First-principles data

1. ordered InAs0.8Sb0.2 (R-3m, rhombohedral): PET-OMAD-S (machine-learned potential) E_f -0.05 eV per atom
2. Mg2Hf2Sc (I4/mmm): optPBE-vdW E_f 0.05 eV per atom
3. Ba2N6BrF (Pm): MS0 (remark: doubtful: it includes the strain energy of another functional's geometry) E_f -1.05 eV per atom
4. InBP2 (P3m1): PET-OMat-S (machine-learned potential) E_f 0.13 eV per atom
5. KHCl2 (I4/mcm, tetragonal): rev-vdW-DF2 E_f -1.37 eV per atom
6. Cr3W6Mo2 (C2/m, monoclinic): r2SCAN E_f 0.16 eV per atom
7. Li3BiTe4 (I4/mmm, tetragonal): PET-MAD-S 1.6 (machine-learned potential) E_f -0.56 eV per atom
8. monoclinic wolframite scandium orthoniobate: r2SCAN E_f -3.41 eV per atom
9. VMo2TaSe8 (P3m1, trigonal): rev-vdW-DF2 E_f -0.71 eV per atom
10. La4Ga3 (R-3, rhombohedral): PET-OMAD-S (machine-learned potential) E_f -0.56 eV per atom
11. Sn2NbPbO6 (P4mm, tetragonal): HSE06 (remark: doubtful: it includes the strain energy of another functional's geometry) E_f -1.68 eV per atom
12. ordered Hf0.8Zr0.2SeTe (P3m1, trigonal): r²SCAN+rVV10 E_f -1.26 eV per atom
13. Ti4PbSiC2 (P-6m2, hexagonal): HSE06 E_f -0.79 eV per atom
14. SrTaSbO6 (P312, trigonal): r2SCAN E_f -2.68 eV per atom
15. Ca3La6BC2Ga3 (C2/m, monoclinic): optB88-vdW (remark: doubtful: it includes the strain energy of another functional's geometry) E_f -0.21 eV per atom
16. TiMnRh2 (P4/mmm, tetragonal): LDA (remark: not the ground state; doubtful: it relaxed to a cell whose proportions differ from the given one's by over 8%) E_f -0.44 eV per atom
17. AuAg4 (I4/mmm, tetragonal): HSE06 E_f -0.03 eV per atom
18. Sn6Ge5Si (P3m1): HSE06 (remark: doubtful: it includes the strain energy of another functional's geometry) E_f 0.13 eV per atom
19. RhCo2Pt2Al5 (P4/mmm, tetragonal): optB88-vdW E_f -0.83 eV per atom
20. SrNdPd2As2 (Imm2): MACE-MPA-0 (machine-learned potential) E_f -1.08 eV per atom
21. Fe2P2O7 (iron(II) diphosphate) (P21/c, monoclinic): PBEsol E_f -1.78 eV per atom
22. Ba2SrAlO (P4/mmm, tetragonal): BLYP E_f -1.22 eV per atom
23. C4HP5 (P21/c, monoclinic): HSE06+D3(BJ) (remark: doubtful: it includes the strain energy of another functional's geometry) E_f 0.70 eV per atom
24. Ag6ZnGa (P-6m2): SOGGA11 E_f -0.02 eV per atom
25. LuLiSSe (C2/m): PBEsol E_f -1.73 eV per atom
26. Cu2CoSiTe4 (I-42m, tetragonal): SevenNet-0 (machine-learned potential) (remark: not the ground state) E_f -0.07 eV per atom
27. LiSr2AuO4 (P4/mmm, tetragonal): HSE06 E_f -1.92 eV per atom
28. H8As2ClF (F-43m, cubic): LDA (remark: doubtful: it includes the strain energy of another functional's geometry) E_f -0.31 eV per atom
29. ZrNb2Mn (P4/mmm, tetragonal): SevenNet-l3i5 (machine-learned potential) E_f 0.01 eV per atom
30. Al6Se3S2 (R-3m, rhombohedral): r2SCAN E_f -0.46 eV per atom
31. Zr2AgNi3In2 (P-4m2, tetragonal): WC E_f -0.35 eV per atom
32. Zr2PtNiSi4 (Cmc21, orthorhombic), Cmc21 ordered phase, 50% dissimilar pairs: r2SCAN E_f -0.50 eV per atom